Calculated properties

HSE06 ΔSCF on r2SCAN+rVV10 geometries predicts that a C atom (in C3H9Si; bonded to 3 H and Si; one of 3 alike) of reacted SiMe3Cl (split into C3H9Si (on O) and Cl (on Al)) on hydroxylated α-Al$_{2}$O$_{3}$(1-102) surface with 4.1 terminal and 4.1 bridging OH groups per nm² (coverage 0.82 per nm²) (remark: its lab check passed, but had no case like this; other products may be lower) has a C 1s core-level binding energy (CLBE, from the surface's pre-adsorption vacuum level, aligned to one measured peak) of 289.50 eV.

PBEsol ΔSCF on r2SCAN+rVV10 geometries gives a C atom (in C3H9O4Si; bonded to 3 H and C) of the adsorbed product of the step O-SiHMe(OEt)* + O3 → O-SiMe(OEt)(OOOH)* (earlier: SiHMe(OEt)2 binds at O-H and loses OEt as EtOH) on OH-terminated α-cristobalite SiO$_{2}$(101) bearing 4.9 single Si–OH groups per square nanometer (coverage 0.61 per nm²) (remark: its lab check passed, but had no case like this; the product may have lower forms) a C 1s core-level binding energy (CLBE, from the surface's pre-adsorption vacuum level, aligned to one measured peak) of 290.50 eV.